Simulation summary

a shorted capacitor of wurtzite GaN (0001) between Ta-ended TaN(111) electrodes, 8 cation planes thick, rock-salt TaN strained to fit the film, single domain / self-consistent HSE06 on r²SCAN+rVV10 geometries (remark: not checked against measurements; an interface reacted; a band edge is near the Fermi level in r2SCAN+rVV10, so carriers may spill into the film; a hybrid is unreliable in the metal) / electric field in the film perpendicular to the interfaces (positive in the polarisation direction): -1.8 MV/cm
hydroxylated α-Al2O3(0001), with 15.3 bridging OH per nm², band of the O-H stretch of hydrogen-bonded OH bonded to two Al (2 modes per cell) at the reacting site before the step O-H* + MoOCl4 → O-MoOCl3* + HCl, 1.4 nm² cell / PBEsol (remark: such values missed their lab check in r2SCAN+rVV10) / intensity-weighted band center in the harmonic approximation: 3402 cm-1
Ru(0001) with a quarter monolayer of atomic oxygen adsorbed at hcp hollows in a (2×2) arrangement, N atom (in H4NSi3; bonded to 3 Si, and to 2 Ru of the surface) of reacted trisilylamine (split into H4NSi3 (on O and Ru) and 5 × H (on Ru)), at a coverage of 0.99/nm² / r²SCAN ΔSCF on r²SCAN+rVV10 geometries (remark: its lab check passed, but had no case like this; other products may be lower) / BE(N 1s) relative to the Fermi edge with single-line experimental calibration: 397.30 eV
a free-standing (001) film of 6 cation layers cut from monoclinic (P21/c) HfO2, 2×1 cell, bare, doped with 2 Al for Hf and 1 O vacancy per 53 Å² cell, dopants in the second cation layer / r²SCAN+rVV10 (remark: not checked against measurements) / E_sol (α-Al2O3 and m-HfO₂ references): 1.090 eV per Al / Δ(E_vac,near − E_vac,far) on doping (faces near to and far from the dopants): -0.11 eV